With r2SCAN, we obtain for the TmGeO(01-15) surface (R-3m, No. 166) a surface formation energy of 1.03 J m⁻². With r2SCAN, we obtain for the (112) surface of ZnGa2SnP4 (I-42m) (remark: may be polar) a surface formation energy of 1.02 J m⁻². With r2SCAN, we obtain for the (110) surface of tolovkite (IrSbS) (P213) a surface formation energy of 1.62 J m⁻². Calculations on the Ru2Fe7Si9(11-20) surface (P-3m1, No. 164) (no spin) with r2SCAN yield a surface formation energy of 1.80 J m⁻². With r2SCAN, we obtain for the (110) surface of magnesium antimonate (MgSb2O6) (P4_2/mnm, No. 136) a surface formation energy of 1.40 J m⁻². With r2SCAN, we obtain for the NiMnAs(112) surface (P4/nmm, No. 129) a surface formation energy of 1.15 J m⁻². With r2SCAN, we obtain for the (001) surface of Ag2ZnI4 (I-4) a surface formation energy of 0.12 J m⁻². With r2SCAN, we obtain for the Zr15Mg4O34(10-1) surface (P-1, No. 2) a surface formation energy of 1.25 J m⁻². With r2SCAN+rVV10, we obtain for the GaAgGeSe4(001) surface (I-4, No. 82) a surface formation energy of 0.39 J m⁻². With r2SCAN, we obtain for the (110) surface of Ta2O3F3 (I213) a surface formation energy of 0.98 J m⁻². With r2SCAN, we obtain for the (111) surface of Zn4Ga5Al3O16 (Pmma) (remark: may be polar) a surface formation energy of 1.70 J m⁻². With PBEsol, we obtain for the Co2YSi2(001) surface (I4/mmm, No. 139) (no spin) a surface formation energy of 1.92 J m⁻². With r2SCAN, we obtain for the Pt3Si2(11-1) surface (P2_1/m, No. 11) a surface formation energy of 1.11 J m⁻². Calculations on the Cs2Te3(221) surface (Cmc2_1, No. 36) with r2SCAN+rVV10 yield a surface formation energy of 0.26 J m⁻². Calculations on the NaBr2Cl(111) surface (Pnma, No. 62) with r2SCAN+rVV10 yield a surface formation energy of 0.18 J m⁻². Calculations on the (10-10) surface of LiBeSb (P63mc) with r2SCAN+rVV10 yield a surface formation energy of 0.82 J m⁻². With r2SCAN, we obtain for the α-aluminium trifluoride(10-10) surface a surface formation energy of 1.09 J m⁻². Calculations on the (101) surface of SOF2 (Pca21) with r2SCAN+rVV10 yield a surface formation energy of 0.23 J m⁻². Calculations on the W3Ca2O8(20-1) surface (Cm, No. 8) with r2SCAN+U (remark: perhaps lowered by a distortion) yield a surface formation energy of 1.23 J m⁻². With r2SCAN, we obtain for the CoFe3Si4(2-1-11) surface (P3_1, No. 144) a surface formation energy of 2.27 J m⁻². Calculations on the half-Heusler BiNiSc(331) surface (no spin) with r2SCAN (remark: may be polar) yield a surface formation energy of 1.44 J m⁻². With r2SCAN+rVV10, we obtain for the (40-41) surface of trifluoramine (NF3) (R3m, No. 160) a surface formation energy of 0.09 J m⁻². With r2SCAN+rVV10, we obtain for the (10-17) surface of KRhSe2 (R-3m) a surface formation energy of 0.65 J m⁻². Calculations on the VCs2Se3(112) surface (Cmcm, No. 63) with r2SCAN yield a surface formation energy of 0.18 J m⁻².